V8Cr (space group I4/mmm) by MACE-MPA-0 (machine-learned potential) => single-crystal elastic constant C44 24.71 GPa, νH 0.406, longitudinal sound velocity vl (polycrystalline) 6.306 km/s, transverse acoustic velocity vT in polycrystalline form 2.513 km/s, θD from elastic constants 360.4 K
In2PbFeCl6 (space group R-3), -0.8% [11-20] uniaxial strain by DFT-PBEsol (remark: doubtful) => near-Fermi-level density of states (DOS, window half-width ≈ 0.2 eV) 0.762 states/eV per atom
CsK4LiBi2 (space group P3m1) by DFT-PBEsol => near-Fermi-level density of states (DOS, window half-width ≈ 0.2 eV) 0.410 states/eV per atom
Na2ThSb2 (space group P-3m1), [1-100]–[11-20] shear strain: +0.75% by SOGGA11 => strain energy per atom -0.608 meV/atom, τ 0.121 GPa
AgTaO3 (space group C2/m) by DFT (r2SCAN) => CBM effective mass 0.52 m0
SnGe8Si3 (space group P3m1) by GFN1-xTB (tight binding) => V/N 24.4 Å³/atom
ScIrCoGe (space group F-43m) by DFT-PBEsol => magnetization M 0.25 μB/atom
CuGeO3 (space group R3c) by SevenNet-l3i5 (machine-learned potential) => VRH shear modulus G 38.65 GPa, Hill-averaged Young's modulus 108.7 GPa, single-crystal elastic constant C11 300.3 GPa, single-crystal elastic constant C12 193.6 GPa, single-crystal elastic constant C13 122.2 GPa, single-crystal elastic constant C33 271.6 GPa
GdNdO2 (space group R-3m) by SevenNet-0 (machine-learned potential) => VRH shear modulus G 45.50 GPa, Hill-averaged Young's modulus 119.5 GPa, single-crystal elastic constant C11 184.9 GPa, single-crystal elastic constant C12 100.7 GPa, single-crystal elastic constant C13 70.30 GPa, single-crystal elastic constant C33 132.8 GPa
Ge2In2S5 (space group P-3m1) by OFR2 => direction-averaged hole mass mh (harmonic mean) 0.758 m0
Ta3NbRu3Co (space group Amm2), [100]–[001] shear strain: +4.5% by DFT (r2SCAN) => average nearest-neighbor distance 2.586 Å, minimum first-shell distance around Ta 2.495 Å, first-shell Ta bond distance (max.) 3.187 Å
PtAs (space group P63/mmc) by TM => calculated band-gap energy 0.00 eV